{"formula": "rock-salt MgO", "case": "defect pair of a vacancy on the Mg sublattice and a vacancy on the Mg sublattice", "xc": "r²SCAN", "remark": "v_Mg–v_Mg(0) can rearrange into a lower defect; the host may rearrange around v_Mg–v_Mg(0)", "metastable charge-state transition level (0/-1) referenced to the VBM [eV]": 0.23}
{"formula": "sapphire (Al2O3)", "case": "interstitial Cu atom", "xc": "HSE06", "remark": "the host may rearrange around Cu_i(-1)", "metastable charge-state transition level (0/-1) referenced to the VBM [eV]": 6.76, "metastable charge-state transition level (0/-1) under the CBM [eV]": 1.34}
{"formula": "4H-SiC", "case": "defect pair of a S dopant on a C site and an interstitial O atom", "xc": "r²SCAN", "metastable charge-state transition level (+1/0) referenced to the VBM [eV]": 0.22}
{"formula": "ordered Hf0.5Zr0.5O2", "sg": "Pc, #7", "case": "defect pair of an Y dopant on a Zr site and an Y dopant on a Zr site, long-range-ordered alloy", "xc": "HSE06", "metastable charge-state transition level (0/-1) referenced to the VBM [eV]": 1.32, "metastable charge-state transition level (0/-1) under the CBM [eV]": 4.26, "metastable charge-state transition level (-1/-2) referenced to the VBM [eV]": 0.76, "metastable charge-state transition level (-1/-2) under the CBM [eV]": 4.82}
{"formula": "monoclinic HfO2", "sg": "P21/c", "case": "Si on Hf's site next to Sr on Hf's site", "xc": "HSE06", "metastable charge-state transition level (-1/-2) referenced to the VBM [eV]": 1.50, "metastable charge-state transition level (-1/-2) under the CBM [eV]": 4.18, "metastable charge-state transition level (-2/-3) referenced to the VBM [eV]": 5.51, "metastable charge-state transition level (-2/-3) under the CBM [eV]": 0.18}
{"formula": "wurtzite GaN", "sg": "P63mc, #186", "case": "defect pair of a Cd dopant on a Ga site and a Li dopant on a Ga site", "xc": "HSE06", "remark": "the host may rearrange around Cd_Ga–Li_Ga(0)", "metastable charge-state transition level (0/-1) referenced to the VBM [eV]": 1.23, "metastable charge-state transition level (0/-1) under the CBM [eV]": 1.96}
{"formula": "bixbyite In2O3", "case": "defect pair of a C dopant on an O site and a N dopant on an O site", "xc": "r²SCAN", "metastable charge-state transition level (+4/+3) referenced to the VBM [eV]": 0.56}
{"formula": "zinc-blende InP", "sg": "F-43m, #216", "case": "defect pair of a C dopant on a P site and a Zn dopant on an In site", "xc": "HSE06", "remark": "C_P–Zn_In(+2) can rearrange into a lower defect; the host may rearrange around C_P–Zn_In(+2)", "metastable charge-state transition level (+2/+1) referenced to the VBM [eV]": 0.14, "metastable charge-state transition level (+2/+1) under the CBM [eV]": 1.21}
{"formula": "baddeleyite (ZrO2)", "case": "defect pair of a C dopant on an O site and a Sc dopant on a Zr site", "xc": "HSE06", "remark": "C_O–Sc_Zr(+3) has rearranged away from the named sites", "metastable charge-state transition level (+4/+3) referenced to the VBM [eV]": 1.75, "metastable charge-state transition level (+4/+3) under the CBM [eV]": 3.46, "metastable charge-state transition level (+3/+2) referenced to the VBM [eV]": 3.28, "metastable charge-state transition level (+3/+2) under the CBM [eV]": 1.93}
{"formula": "beta-Ga2O3", "case": "defect pair of a C dopant on an O site and a Ge dopant on a Ga site", "xc": "r²SCAN", "remark": "the host may rearrange around C_O–Ge_Ga(+7); C_O–Ge_Ga(+7) may not be converged", "metastable charge-state transition level (+7/+6) referenced to the VBM [eV]": 0.15}
{"formula": "alpha-quartz SiO2", "sg": "P3221, #154", "case": "defect pair of a C dopant on an O site and an interstitial Li atom", "xc": "r²SCAN", "remark": "C_O–Li_i(+1) is lower with its parts further apart", "metastable charge-state transition level (+2/+1) referenced to the VBM [eV]": -0.10}
{"formula": "tetragonal GeO2", "case": "defect pair of an As dopant on a Ge site and a Sb dopant on a Ge site", "xc": "HSE06", "metastable charge-state transition level (+2/+1) referenced to the VBM [eV]": 3.45, "metastable charge-state transition level (+2/+1) under the CBM [eV]": 0.29, "metastable charge-state transition level (+1/0) referenced to the VBM [eV]": 2.97, "metastable charge-state transition level (+1/0) under the CBM [eV]": 0.77}
{"formula": "anatase TiO2", "case": "N dopant on an O site", "xc": "HSE06", "metastable charge-state transition level (+6/+5) referenced to the VBM [eV]": 0.94, "metastable charge-state transition level (+6/+5) under the CBM [eV]": 2.71, "metastable charge-state transition level (+5/+4) referenced to the VBM [eV]": 2.27, "metastable charge-state transition level (+5/+4) under the CBM [eV]": 1.38, "metastable charge-state transition level (+4/+3) referenced to the VBM [eV]": 2.41, "metastable charge-state transition level (+4/+3) under the CBM [eV]": 1.24}
{"formula": "InGaZnO4", "sg": "P2/m, #10", "case": "defect pair of an Al dopant on a Zn site and a vacancy on the In sublattice, long-range-ordered alloy", "xc": "HSE06", "remark": "Al_Zn–v_In(+1) can rearrange into a lower defect; the host may rearrange around Al_Zn–v_In(+1); Al_Zn–v_In(0) can rearrange into a lower defect; Al_Zn–v_In can rearrange into a lower defect", "metastable charge-state transition level (+1/0) referenced to the VBM [eV]": 1.48, "metastable charge-state transition level (+1/0) under the CBM [eV]": 1.50}
{"formula": "ZrSiO4", "sg": "I41/amd", "case": "P on Si's site next to interstitial H", "xc": "HSE06", "metastable charge-state transition level (+2/+1) referenced to the VBM [eV]": 5.53, "metastable charge-state transition level (+2/+1) under the CBM [eV]": 0.92, "metastable charge-state transition level (+1/0) referenced to the VBM [eV]": 3.01, "metastable charge-state transition level (+1/0) under the CBM [eV]": 3.44, "metastable charge-state transition level (0/-1) referenced to the VBM [eV]": 6.15, "metastable charge-state transition level (0/-1) under the CBM [eV]": 0.30}
{"formula": "zinc-blende CdTe", "case": "defect pair of a P dopant on a Te site and a vacancy on the Cd sublattice", "xc": "HSE06", "remark": "P_Te–v_Cd(+3) can rearrange into a lower defect; P_Te–v_Cd can rearrange into a lower defect", "metastable charge-state transition level (+3/+2) referenced to the VBM [eV]": 0.53, "metastable charge-state transition level (+3/+2) under the CBM [eV]": 0.98}
{"formula": "hexagonal La2O3", "case": "defect pair of a Ge dopant on a La site and a Zr dopant on a La site", "xc": "r²SCAN", "remark": "Ge_La–Zr_La(0) has rearranged away from the named sites; the host may rearrange around Ge_La–Zr_La(0)", "metastable charge-state transition level (+1/0) referenced to the VBM [eV]": 1.91, "metastable charge-state transition level (0/-1) referenced to the VBM [eV]": 3.82}
{"formula": "beta-Si3N4", "case": "defect pair of a C dopant on a N site and an interstitial O atom", "xc": "r²SCAN", "remark": "the host may rearrange around C_N–O_i(-3)", "metastable charge-state transition level (-2/-3) referenced to the VBM [eV]": 2.81}
{"formula": "bixbyite Y2O3", "case": "defect pair of a Ge dopant on an Y site and a Ge dopant on an Y site", "xc": "PBE0", "remark": "some electrons of Ge_Y–Ge_Y(-4) may be the host's own; the host may rearrange around Ge_Y–Ge_Y(-4)", "metastable charge-state transition level (-3/-4) referenced to the VBM [eV]": 5.60}
{"formula": "diamond (C)", "case": "defect pair of a substitutional Be atom and interstitial C", "xc": "HSE06", "remark": "Be_C–C_i(+2) has rearranged away from the named sites", "metastable charge-state transition level (+2/+1) referenced to the VBM [eV]": 2.81, "metastable charge-state transition level (+2/+1) under the CBM [eV]": 2.50}